First-principles data

Crystal & Case & Functional & Remark & Result \\
\hline
a Ga vacancy near the interface of SiO2 on the polar faces of Al0.25Ga0.75N & 5.8 Å into the Al0.25Ga0.75N from interface 1, the metal face, (0001), of Al0.25Ga0.75N against SiO2, at a site bonded to 4 N & TASK & one site in one model; one charge is only metastable; the defect moves or rebonds away from this site; a broken-symmetry spin state; the same calculation in HSE06 missed its lab check & E$_{t}$ − E$_{v}$ (+2/+1), Al$_{0.25}$Ga$_{0.75}$N -0.67 eV \\
near-interface N vacancy complexed with 2 H atoms at Al$_{2}$O$_{3}$/Al$_{0.25}$Ga$_{0.75}$N(0001) & 1.5 Å into the Al0.25Ga0.75N from interface 1, the Ga face, (0001), of Al0.25Ga0.75N against Al2O3 & HISS & one site in one model; a metastable level in HSE06; the passivant doesn't stay bonded at the defect; the defect moves or rebonds away from this site; an unsure charge correction; its depth differs with its charge; the same calculation in HSE06 missed its lab check & E$_{t}$ − E$_{v}$ (+5/+4), Al$_{0.25}$Ga$_{0.75}$N 2.27 eV; E$_{t}$ − E$_{v}$ (+4/+3), Al$_{0.25}$Ga$_{0.75}$N 2.02 eV \\